Within HSE06 on r2SCAN geometries, an O atom (bonded to 1 In and 2 Ga at 1.84 to 2.18 Å) in amorphous indium-gallium oxide (2:1 In:Ga) (pristine structure from quench run 8) (remark: such values missed their lab check; a learned potential made the glass) is found to have a ¹⁷O C_Q of -3.96 MHz.
Within HSE06 on r2SCAN geometries, an O atom (bonded to 1 In, 1 Ga and 2 Zn at 1.86 to 2.32 Å) in amorphous InGaZnO_x (In/Ga/Zn molar ratio 1/1/2) (pristine structure from quench run 7) (remark: such values missed their lab check; a learned potential made the glass) is found to have a ¹⁷O C_Q of -2.25 MHz.
An O atom (bonded to 3 In and 1 Ga at 2.07 to 2.35 Å) in amorphous InGaZnO_x (In/Ga/Zn molar ratio 3/2/1) (pristine structure from quench run 8) was studied in HSE06 on r2SCAN geometries (remark: such values missed their lab check; a learned potential made the glass), where its ¹⁷O C_Q equals -1.97 MHz.
An O atom (bonded to 1 In, 1 Ga and 1 Zn; to 2 In and 1 Zn without the defect; 3.59 Å from the defect) at an O vacancy holding one H (charge -1; as H on metal; the missing O was bonded to 3 In and 1 Zn; nearest metals Zn at 2.1 Å, In at 2.3 Å, In at 2.5 Å, In at 2.5 Å and In at 2.8 Å) in low-density amorphous structure of InGaZnO₄ at 5.53 grams per cubic centimetre was studied in LAK on r2SCAN geometries (remark: such values missed their lab check; a learned potential made the glass; it may ionize in a larger cell; metals trap two of the electrons, and in HSE06 such forms are almost never as stable as charge +1), where its ¹⁷O C_Q equals 3.29 MHz.
Within LAK on r2SCAN geometries, an O atom (bonded to 2 In and 1 Ga; 2.87 Å from the defect) at interstitial H (charge -1; as H on metal; nearest metals In at 1.8 Å, In at 2.8 Å, Zn at 2.9 Å, Ga at 3.2 Å and In at 3.2 Å) in amorphous InGaZnO_x (In/Ga/Zn molar ratio 10/1/1) (remark: such values missed their lab check; a learned potential made the glass; usually not the lowest form at this charge; includes a lasting rearrangement of the glass) is found to have a ¹⁷O C_Q of 5.32 MHz.
An O atom (bonded to 4 Zn; 3.52 Å from the defect) at an O vacancy holding one H (charge -1; as H on metal; the missing O was bonded to 4 Zn; nearest metals Zn at 1.6 Å, Zn at 1.8 Å, Zn at 1.8 Å, Zn at 2.5 Å and Zn at 3.4 Å) in amorphous gallium-zinc oxide (1:5 Ga:Zn) was studied in DFT-r2SCAN (remark: such values missed their lab check; a learned potential made the glass; metals trap two of the electrons, and in HSE06 such forms are almost never as stable as charge +1), where its ¹⁷O C_Q equals 2.45 MHz and its EFG asymmetry parameter η equals 0.70.
Within LAK on r2SCAN geometries, an O atom (bonded to 4 In; to 3 In without the defect; 3.00 Å from the defect) at an O vacancy holding one H (charge +1; as H on metal; the missing O was bonded to 3 In; nearest metals In at 1.9 Å, In at 2.1 Å, In at 2.3 Å, In at 3.1 Å and Ga at 3.3 Å) in amorphous InGaZnO_x (In/Ga/Zn molar ratio 2/1/1) (remark: such values missed their lab check; a learned potential made the glass) is found to have a ¹⁷O C_Q of 3.53 MHz.
Within LAK on r2SCAN geometries, an O atom (bonded to 1 In and 2 Ga; to 2 Ga without the defect; 2.55 Å from the defect) at interstitial H (charge -1; as H on metal; nearest metals Ga at 1.7 Å, Zn at 1.7 Å, Ga at 2.5 Å, In at 3.5 Å and In at 3.6 Å) in amorphous InGaZnO_x (In/Ga/Zn molar ratio 2/3/1) (remark: such values missed their lab check; a learned potential made the glass; usually not the lowest form at this charge; includes a lasting rearrangement of the glass) is found to have a ¹⁷O C_Q of 5.97 MHz.
Within DFT-r2SCAN, an O atom (bonded to 2 In and 2 Zn at 2.03 to 2.20 Å) in amorphous InGaZnO_x (In/Ga/Zn molar ratio 2/1/3) (pristine structure from quench run 6) (remark: such values missed their lab check; a learned potential made the glass) is found to have a ¹⁷O C_Q of 2.93 MHz and an EFG asymmetry parameter η of 0.15.
An O atom (bonded to 1 In and 2 Ga at 1.87 to 2.22 Å) in amorphous InGaZnO_x (In/Ga/Zn molar ratio 4/1/1) (pristine structure from quench run 6) was studied in DFT-r2SCAN (remark: such values missed their lab check; a learned potential made the glass), where its ¹⁷O C_Q equals 5.10 MHz and its EFG asymmetry parameter η equals 0.22.
An O atom (bonded to 2 In and 2 Zn; 3.98 Å from the defect) at an O vacancy (charge +2; the missing O was bonded to 1 In, 1 Ga and 2 Zn; nearest metals Zn at 2.1 Å, Zn at 2.3 Å, Ga at 2.3 Å, In at 2.6 Å and Ga at 2.9 Å) in amorphous InGaZnO_x (In/Ga/Zn molar ratio 1/1/4) was studied in HSE06 on r2SCAN geometries (remark: such values missed their lab check; a learned potential made the glass), where its ¹⁷O C_Q equals 2.75 MHz.
Within LAK on r2SCAN geometries, an O atom (bonded to 1 In and 2 Zn; to 2 In and 2 Zn without the defect; 2.11 Å from the defect) at an O vacancy holding two H (charge 0; as two H on metals; the missing O was bonded to 1 In and 2 Zn; nearest metals Zn at 2.0 Å, In at 2.1 Å, Zn at 2.3 Å, In at 3.4 Å and In at 3.4 Å) in amorphous In-Zn oxide (In:Zn = 2:1) (remark: such values missed their lab check; a learned potential made the glass) is found to have a ¹⁷O C_Q of 4.31 MHz.
An O atom (bonded to 1 In and 3 Zn; 3.04 Å from the defect) at an O vacancy holding one H (charge -1; as H on metal; the missing O was bonded to 2 In and 1 Zn; nearest metals Zn at 1.9 Å, In at 2.1 Å, In at 2.2 Å, Zn at 2.6 Å and Zn at 2.9 Å) in amorphous indium-zinc oxide (1:3 In:Zn) was studied in LAK on r2SCAN geometries (remark: such values missed their lab check; a learned potential made the glass; it may ionize in a larger cell; metals trap two of the electrons, and in HSE06 such forms are almost never as stable as charge +1), where its ¹⁷O C_Q equals -2.11 MHz.
Within DFT-r2SCAN, an O atom (bonded to 3 In and 1 Ga; 3.40 Å from the defect) at an O vacancy (charge 0; the missing O was bonded to 2 In and 1 Ga; nearest metals In at 1.9 Å, In at 2.1 Å, Ga at 2.1 Å, In at 3.4 Å and In at 3.5 Å) in amorphous indium-gallium oxide (3:1 In:Ga) (remark: such values missed their lab check; a learned potential made the glass; it may ionize in a larger cell) is found to have a ¹⁷O C_Q of 2.59 MHz and an EFG asymmetry parameter η of 0.23.
An O atom (bonded to 3 Ga; 2.89 Å from the defect) at an O vacancy holding one H (charge +1; as H on metal; the missing O was bonded to 1 In and 2 Ga; nearest metals Ga at 2.1 Å, In at 2.5 Å, Ga at 2.6 Å, Ga at 3.2 Å and Ga at 3.4 Å) in amorphous In-Ga-Zn oxide (In:Ga:Zn = 1:4:1) was studied in LAK on r2SCAN geometries (remark: such values missed their lab check; a learned potential made the glass), where its ¹⁷O C_Q equals 4.59 MHz.
An O atom (bonded to 3 Ga and 1 Zn at 1.86 to 2.20 Å) in amorphous gallium-zinc oxide (5:1 Ga:Zn) (pristine structure from quench run 3) was studied in DFT-r2SCAN (remark: such values missed their lab check; a learned potential made the glass), where its ¹⁷O C_Q equals 3.36 MHz and its EFG asymmetry parameter η equals 0.15.
Within HSE06 on r2SCAN geometries, an O atom (bonded to 3 In and 1 Zn; 3.70 Å from the defect) at an O vacancy with one H 2.7 Å away (charge -1; as H on metal; the missing O was bonded to 1 In, 1 Ga and 1 Zn; the metals nearest to the vacant site are Zn at 1.8 Å, In at 1.8 Å, In at 2.8 Å, In at 2.9 Å and Ga at 3.1 Å) in amorphous InGaZnO_x (In/Ga/Zn molar ratio 4/2/3) (remark: such values missed their lab check; a learned potential made the glass; metals trap two of the electrons, and in HSE06 such forms are almost never as stable as charge +1) is found to have a ¹⁷O C_Q of 2.24 MHz.
Within LAK on r2SCAN geometries, an O atom (bonded to 4 In; to 3 In without the defect; 2.90 Å from the defect) at interstitial H (charge -1; as a hydroxyl; nearest metals In at 2.6 Å, In at 2.7 Å, In at 2.7 Å, In at 2.7 Å and In at 2.9 Å) in amorphous form of In₂O₃ (remark: such values missed their lab check; a learned potential made the glass; it may ionize in a larger cell; metals trap two of the electrons, and in HSE06 such forms are almost never as stable as charge +1) is found to have a ¹⁷O C_Q of 2.57 MHz.
Within DFT-r2SCAN, an O atom (bonded to 1 Ga and 2 Zn; to 2 Ga and 1 Zn without the defect; 2.31 Å from the defect) at interstitial H (charge -1; as a hydroxyl; nearest metals Ga at 2.4 Å, Zn at 2.4 Å, Zn at 2.5 Å, Zn at 2.6 Å and Zn at 2.7 Å) in amorphous gallium-zinc oxide (1:2 Ga:Zn) (remark: such values missed their lab check; a learned potential made the glass; metals trap two of the electrons, and in HSE06 such forms are almost never as stable as charge +1) is found to have a ¹⁷O C_Q of 4.95 MHz and an EFG asymmetry parameter η of 0.34.
Within DFT-r2SCAN, an O atom (bonded to 2 In and 1 Ga; 3.19 Å from the defect) at an O vacancy holding one H (charge +1; as H on metal; the missing O was bonded to 3 In and 1 Zn; nearest metals In at 2.1 Å, In at 2.2 Å, Zn at 2.6 Å, In at 2.7 Å and Zn at 2.9 Å) in amorphous InGaZnO_x (In/Ga/Zn molar ratio 3/1/1) (remark: such values missed their lab check; a learned potential made the glass) is found to have a ¹⁷O C_Q of 5.39 MHz and an EFG asymmetry parameter η of 0.34.
Within LAK on r2SCAN geometries, an O atom (bonded to 1 In and 3 Zn; 3.45 Å from the defect) at an O vacancy (charge +2; the missing O was bonded to 3 Zn; nearest metals Zn at 2.1 Å, Zn at 2.2 Å, Zn at 2.8 Å, Zn at 2.8 Å and Zn at 3.2 Å) in amorphous indium-zinc oxide (1:2 In:Zn) (remark: such values missed their lab check; a learned potential made the glass; the sign means little, as η is near 1) is found to have a ¹⁷O C_Q of -1.51 MHz.
An O atom (bonded to 3 Ga; 2.60 Å from the defect) at interstitial H (charge -1; as a hydroxyl; nearest metals Ga at 2.5 Å, Ga at 2.5 Å, Ga at 2.7 Å, Ga at 2.9 Å and Ga at 3.1 Å) in amorphous form of Ga₂O₃ was studied in DFT-r2SCAN (remark: such values missed their lab check; a learned potential made the glass; metals trap two of the electrons), where its ¹⁷O C_Q equals 5.46 MHz and its EFG asymmetry parameter η equals 0.18.
Within LAK on r2SCAN geometries, an O atom (bonded to 3 In and 1 Zn; 3.97 Å from the defect) at an O vacancy with one H 3.7 Å away (charge -1; as H on metal; the missing O was bonded to 3 In; the metals nearest to the vacant site are In at 1.9 Å, In at 2.0 Å, In at 2.4 Å, In at 2.7 Å and Zn at 4.0 Å) in amorphous indium-zinc oxide (5:1 In:Zn) (remark: such values missed their lab check; a learned potential made the glass; the structure isn't a minimum in HSE06; it may ionize in a larger cell; metals trap two of the electrons, and in HSE06 such forms are almost never as stable as charge +1; the sign means little, as η is near 1) is found to have a ¹⁷O C_Q of -1.57 MHz.
An O atom (bonded to 2 In and 2 Zn; 2.94 Å from the defect) at an O vacancy with one H 2.5 Å away (charge -1; as H on metal; the missing O was bonded to 3 In; the metals nearest to the vacant site are In at 1.9 Å, In at 2.2 Å, In at 2.4 Å, In at 2.5 Å and Ga at 3.6 Å) in amorphous InGaZnO_x (In/Ga/Zn molar ratio 5/1/6) was studied in LAK on r2SCAN geometries (remark: such values missed their lab check; a learned potential made the glass; it may ionize in a larger cell; metals trap two of the electrons, and in HSE06 such forms are almost never as stable as charge +1; includes a lasting rearrangement of the glass), where its ¹⁷O C_Q equals -1.18 MHz.